Calculated properties

| Crystal | Symmetry | Case | Functional | Defect formation enthalpy ΔHf [eV] |
|---|---|---|---|---|
| Gd2 Mo4 O15 | #2 | neutral O vacancy (V_O), in the oxygen-rich limit | r2SCAN | 3.19 |
| O4 Ru1 Ti1 | #65 | neutral O vacancy (V_O), in the oxygen-rich limit | r2SCAN | 3.84 |
| Cu2GeTeS2 | Imm2 | neutral Cu vacancy, Cu-rich | r2SCAN | 0.22 |
| Al2 C1 N2 Ti4 V1 | #160 | neutral N vacancy (Vac_N), in the nitrogen-rich limit | r2SCAN | 4.08 |
| Ge1 O6 Si2 | #15 | neutral Ge vacancy (V_Ge), in the germanium-rich limit | r2SCAN | 9.87 |
| N4 Na1 Zr3 | #221 | neutral N vacancy (V_N), in the nitrogen-rich limit | r2SCAN | 2.17 |
| As2 O1 Sr4 | #139 | neutral Sr vacancy (V_Sr), in the strontium-rich limit | r2SCAN | 3.74 |
| Pt1 Rb1 Si1 | #62 | neutral Pt vacancy (V_Pt), in the platinum-rich limit | r2SCAN | 2.15 |
| Ag1 Ba1 Gd1 Te3 | #63 | neutral Gd vacancy (V_Gd), in the gadolinium-rich limit | r2SCAN | 6.15 |
| distrontium iridium tetroxide (Sr₂IrO₄) | #55 | neutral O vacancy (V_O), in the oxygen-rich limit | r2SCAN | 3.78 |
| lanthanum dioxide carbonate (La₂O₂(CO₃)) | #15 | neutral La vacancy (V_La), in the lanthanum-rich limit | r2SCAN | 13.40 |
| Al2 Mo1 O6 | #136 | neutral Mo vacancy (V_Mo), in the molybdenum-rich limit | r2SCAN | 15.23 |
| As1 Ni1 O4 | #109 | neutral Ni vacancy (V_Ni), in the nickel-rich limit | r2SCAN | 5.62 |
| T2-MgAl₂C₂ | - | neutral Al vacancy (V_Al), in the aluminum-rich limit | r2SCAN | 4.59 |
| rhodium ditelluride (RhTe₂) | #205 | neutral Te vacancy (V_Te), in the tellurium-rich limit | r²SCAN+rVV10 | 1.83 |
| CaPt2Zn4 | P42/mnm | neutral Zn vacancy, Zn-rich | r2SCAN | 1.37 |
| Ni1 O2 Pd1 | #166 | neutral O vacancy (V_O), in the oxygen-rich limit | r2SCAN | 2.61 |
| Ca1 Sb2 Te4 | #166 | neutral Sb vacancy (V_Sb), in the antimony-rich limit | r²SCAN+rVV10 | 1.49 |
| BaGa2GeSe6 | P1 | neutral Ga vacancy, Ga-rich | r²SCAN+rVV10 | 3.52 |
| In1 N8 Ti7 | #225 | neutral N vacancy (V_N), in the nitrogen-rich limit | r2SCAN | 2.11 |
| manganostibite (Mn₇SbO₈(AsO₄)) | - | neutral O vacancy (V_O), in the oxygen-rich limit | r²SCAN+U | 2.88 |
| tetragonal barium molybdate(VI) | - | neutral O vacancy (V_O), in the oxygen-rich limit | r2SCAN | 5.26 |
| Cs3Bi7Se12 | Cm | neutral Se vacancy, Se-rich | r²SCAN+rVV10 | 1.91 |
| Ge2 Se1 Te1 | #166 | neutral Te vacancy (V_Te), in the tellurium-rich limit | r2SCAN | 2.39 |